First-principles data

At the optB88-vdW level, a (010) slab of Au-Zn-Al compound Au2ZnAl2 [#59] (d_slab = 10.8 Å) (remark: doubtful) shows a N(E) within ~0.2 eV of EF of 0.268 states/eV per atom.
At the AK13 level, a neutral sodium self-interstitial in sodium barium nickel oxide (NaBa2Ni3O6) [#69] (24-atom supercell) shows a total magnetic moment per cell of 1.001 Bohr magnetons and a maximum spin magnetic moment on a single atom of 0.288 Bohr magnetons.
At the PET-OMAD-S (machine-learned potential) level, silver gold aluminum antimonide (Ag7AuAl2Sb) [#8] shows a formation energy per atom of -0.07 eV/atom.
At the SevenNet-0 (machine-learned potential) level, copper-site palladium in hafnium copper phosphide (Hf4CuP) [#124] (sublattice concentration 1/4) shows an energy of substitution of -1.18 eV.